Calculated properties

Crystal & Symmetry & System & Functional & Mean distance to the nearest neighbour [Å] & Mean distance from the Ge site to its 12 nearest neighbours [Å] \\
\hline
A15 V3Ge & Pm-3n & on the lattice of V3Si & DFT-PBE & 2.421 & 2.629 \\